Computed values

We ran r2SCAN with HSE06 band edges on the nickel arsenide–germanium(001) interface (remark: this method failed its lab check) and found that its electron barrier is 0.53 eV and its hole barrier is 0.12 eV.
We ran r2SCAN with hybrid band edges on amorphous Al2Sn2O7 on monolayer WSe2 (remark: a learned potential made the glass; this method failed its lab check) and found that its electron barrier is -1.092 eV and its hole barrier is 3.667 eV.
When Mg4Ta2O9(0001) (P-3c1) contacted by titanium ditelluride (0001) (P-3m1) is calculated with r2SCAN+rVV10 with HSE06 band edges (remark: this method failed a lab check: a barrier's change between two metals on one substrate), the electron barrier is 4.56 eV and the hole barrier is 1.33 eV.
We ran r2SCAN+rVV10 with HSE06 band edges on P6/mmm YGa2(0001) on Fm-3m Rb2Se(111) (remark: this method failed a lab check: a barrier's change between two metals on one substrate) and found that its electron barrier is 0.09 eV and its hole barrier is 2.54 eV.
When 4H silicon carbide (10-10) contacted by copper diselenide (001) (Pnnm) is calculated with r2SCAN+rVV10 with HSE06 band edges (remark: this method failed a lab check: a barrier's change between two metals on one substrate), the electron barrier is 1.94 eV and the hole barrier is 1.20 eV.
We ran r2SCAN+rVV10 with HSE06 band edges on AgScSe2(10-10) (P-3m1) contacted by niobium carbide (100) (Fm-3m) (remark: this method failed a lab check: a barrier's change between two metals on one substrate) and found that its electron barrier is 0.92 eV and its hole barrier is 0.43 eV.
When Pbcn W2C(101) on I-42d AgAlTe2(101) is calculated with r2SCAN+rVV10 with HSE06 band edges (remark: this method failed a lab check: a barrier's change between two metals on one substrate), the electron barrier is 1.40 eV and the hole barrier is 0.56 eV.
We ran r2SCAN with HSE06 band edges on the palladium monogermanide–AlGaN2(10-10) interface (remark: this method failed its lab check) and found that its electron barrier is 2.10 eV and its hole barrier is 2.08 eV.